Calculated properties

- Cs2ZnI4 [Pnma]: r2SCAN and r2SCAN+rVV10 static k value 8.2
- CaB₂S₃O₁₃ [P2₁/m, no. 11], electrons in the conduction band: HSE06+SOC Seebeck coefficient at 300 K and a carrier concentration of 1e+18 cm⁻³ -423 μV K⁻¹, Seebeck coefficient at 300 K and a carrier concentration of 1e+19 cm⁻³ -232 μV K⁻¹, Seebeck coefficient at 300 K and a carrier concentration of 1e+20 cm⁻³ -87 μV K⁻¹